Simulation summary

Np2MnNa2S6 (C2/m, No. 12) was studied in r2SCAN meta-GGA, where its ΔE_f equals -1.63 eV per atom.

Within r2SCAN meta-GGA, Al3AuSc3Si2 (P-62m, No. 189) is found to have a ΔE_f of -0.72 eV per atom.

ZrHfON2 (I4mm, No. 107) was studied in r2SCAN meta-GGA, where its ΔE_f equals -2.39 eV per atom.

Sc4CoRh2Pd (R-3m) was studied in r2SCAN meta-GGA, where its ΔE_f equals -0.82 eV per atom.

Within r2SCAN meta-GGA, Ga3Ag4MgLa2 (P-4m2, No. 115) is found to have a ΔE_f of -0.38 eV per atom.

Within r2SCAN meta-GGA, Zn7Ag2Sc3 (R-3m, No. 166) is found to have a ΔE_f of -0.29 eV per atom.

Within r2SCAN meta-GGA, AlMoSi (Fdd2, No. 43) is found to have a ΔE_f of -0.39 eV per atom.

Os2Cs4OCl10 (Pbca, No. 61) was studied in r2SCAN+rVV10, where its ΔE_f equals -1.59 eV per atom.

Within r2SCAN+rVV10, C6H14Mn2N2O10P2 (P21/c, No. 14) is found to have a ΔE_f of -0.97 eV per atom.

Within r2SCAN meta-GGA, Gd4IrCd (F-43m) is found to have a ΔE_f of -0.51 eV per atom.

SnMgPb2Cl8 (P2/m, No. 10) was studied in r2SCAN+rVV10, where its ΔE_f equals -1.52 eV per atom.

Within r2SCAN+rVV10, KInSiSe3 (P-1) is found to have a ΔE_f of -0.79 eV per atom.

AuSc2N (Cmcm, No. 63) was studied in r2SCAN meta-GGA, where its ΔE_f equals -1.40 eV per atom.

Ni13La4C4 (Cmmm, No. 65) was studied in r2SCAN meta-GGA, where its ΔE_f equals -0.26 eV per atom.

ZnTiWP3O12 (R3c, No. 161) was studied in r2SCAN+U, where its ΔE_f equals -2.43 eV per atom.

Within r2SCAN meta-GGA, AlPtMnTi (F-43m, No. 216) is found to have a ΔE_f of -0.71 eV per atom.

Within r2SCAN+rVV10, SnZnBa2N (P21/m, No. 11) is found to have a ΔE_f of -0.66 eV per atom.

ordered Ba3SI1.5Br0.5 (C2/m, No. 12) was studied in r2SCAN+rVV10, where its ΔE_f equals -1.93 eV per atom.

Within r2SCAN meta-GGA, ZrPd12Bi3 (P4/mmm) is found to have a ΔE_f of -0.37 eV per atom.

ordered Rb0.375K0.5Li0.125I (R-3m, No. 166) was studied in r2SCAN+rVV10, where its ΔE_f equals -1.63 eV per atom.

Within r2SCAN+rVV10, AuAg2LiBr6 (P1, No. 1) is found to have a ΔE_f of -0.55 eV per atom.

Within r2SCAN meta-GGA, K2Rh2SnO6 (C2/m) is found to have a ΔE_f of -1.48 eV per atom.

W10Si3B3 (Fmm2) was studied in r2SCAN meta-GGA, where its ΔE_f equals -0.18 eV per atom.

OsNd2O5 (I4/m, No. 87) was studied in r2SCAN meta-GGA, where its ΔE_f equals -2.78 eV per atom.

In3BaGe (I4mm, No. 107) was studied in r2SCAN meta-GGA, where its ΔE_f equals -0.43 eV per atom.

Au3Y (Pm-3n, No. 223) was studied in r2SCAN meta-GGA, where its ΔE_f equals -0.74 eV per atom.

SrIrIn2 (Cmcm) was studied in r2SCAN meta-GGA, where its ΔE_f equals -0.53 eV per atom.

La4RhTe2Se (P2/m) was studied in r2SCAN+rVV10, where its ΔE_f equals -1.65 eV per atom.

Co2CuO4 (I41/amd, No. 141) was studied in r2SCAN+U, where its ΔE_f equals -1.10 eV per atom.

Ni3Sm2Si5 (Ibam, No. 72) was studied in r2SCAN meta-GGA, where its ΔE_f equals -0.81 eV per atom.

Within r2SCAN+rVV10, Ga2K3As2 (Immm, No. 71) is found to have a ΔE_f of -0.54 eV per atom.

InRhRuTa (F-43m, No. 216) was studied in r2SCAN meta-GGA, where its ΔE_f equals -0.42 eV per atom.